First-principles data

Compound & System & Functional & Minimum Zr-Al distance from the solute [angstrom] & Minimum Zr-Ru distance from the solute [angstrom] & Q$_{Bader}$(Zr solute) [e] & μ$_{Hirshfeld}$(Zr solute) [Bohr magnetons] & Site volume of the Zr solute from Voronoi tessellation [Å³] \\
\hline
Ru-site Zr at the [1-10] symmetric tilt Σ3 (111) grain boundary in CsCl-type RuAl & solute at its minimum-energy site, area per solute 0.62 nm² & r2SCAN & 2.74 & 2.77 & 1.33 & 0.00 & 15.1 \\